Computed values

formula & case & functional & remark & result \\
\hline
a-HfO$_{2}$ with an OH site density of 6.7 sites/nm² & reaction [C6H6O3P]* + HfCl4 → Cl* + [C6H6O3P]HfCl3* at a full inhibitor layer of phenylphosphonic acid (bound by PhPO3H2 + OH* → PC6H5O3* + H* + H2O; 3.3 per nm²), 1.19 nm² cell & r2SCAN+rVV10 & not checked against measurements; one patch of a glass that a learned potential made; the top may be a constrained point on the way into the layer; the top of the way in, as none of the reaction's own was located & apparent activation energy relative to the separated reactants -0.49 eV \\
(111) face of TiN with a complete NH adlayer in the bulk-continuation nitrogen sites & bis(cyclopentadienyl)ruthenium adsorbed, 0.93 nm² cell & r2SCAN+rVV10 & - & change in the cell's dipole moment on adsorption (positive if its positive end points outward) 0.01 e Å; adsorption-induced work function change -0.03 eV; zero-point vibrational energy correction to E$_{ads}$ 0.03 eV; harmonic adsorption entropy at 250 °C and 1 bar -164 J/(mol K) \\
bare (110) face of tungsten & reaction Hf(NMe2)4 → C8H23HfN4* + H* (by C-H scission; Hf(NMe2)4 = tetrakis(dimethylamido)hafnium) at a full inhibitor layer of imidazole (bound by imidazole → C3H3N2* + ½ H2; 6.1 per nm²), 1.48 nm² cell & rev-vdW-DF2//r2SCAN+rVV10 & not checked against measurements; from a constrained structure, not a true saddle; the inhibitors move aside, over an unknown barrier & apparent activation energy relative to the separated reactants 2.72 eV; barrier height measured from the adsorbed state 3.31 eV; shift of the transition-state energy by the inhibitor, inhibited less uninhibited surface, each at its best site 5.76 eV \\
methylated amorphous SiO2 (a model of SiOCH), with 2.8 Si-CH3 and 1.4 OH per nm², carrying the product of Mo(CO)6 → Mo(CO)5* + CO & reaction Mo(CO)5* + H2 → Mo(CO)4(H2)* + CO, 1.45 nm² cell, gas at 10 Pa & transition-state theory on r2SCAN+rVV10 & not checked against measurements; one patch of a glass that a learned potential made; the ligand could probably leave far faster unaided; the slab may have a lower form & log10 A (s⁻¹), reaction from the adsorbed state, 250 °C 14.3; common logarithm of the forward reaction rate coefficient (per second, from the adsorbed state) at 250 °C 0.7 \\
bare (111) face of copper & (1-ethyl-1,4-cyclohexadiene)(ethylbenzene)ruthenium adsorbed on a full inhibitor layer of 3-hexyne (bound by hexyne → C6H9* + ½ H2; 2.7 per nm²), 1.48 nm² cell, gas at 10 Pa & transition-state theory on rev-vdW-DF2//r2SCAN+rVV10 & not checked against measurements; with estimated vibrations & log10 of the equilibrium fractional coverage by the intact molecule at 250 °C, ignoring reactions -10.2 \\
bare Ru(0001) & reaction MoO2(acac)2 → MoO2(acac)* + acac* (MoO2(acac)2 = bis(acetylacetonato)dioxomolybdenum), 1.57 nm² cell, gas at 10 Pa & transition-state theory on r2SCAN+rVV10 & this method missed its lab check on sticking probabilities; a bond of the adsorbed molecule is much longer than in the gas; a higher saddle may lie on the way; an unconfirmed saddle; with estimated vibrations & log₁₀ of the net reaction rate per surface site (s⁻¹) at 150 °C, side reactions ignored 4.2; log₁₀ of the net reaction rate per surface site (s⁻¹) at 250 °C, side reactions ignored 4.1; log₁₀ of the net reaction rate per surface site (s⁻¹) at 350 °C, side reactions ignored 4.0; log₁₀ of the net reaction rate per surface site (s⁻¹) at 450 °C, side reactions ignored 3.9 \\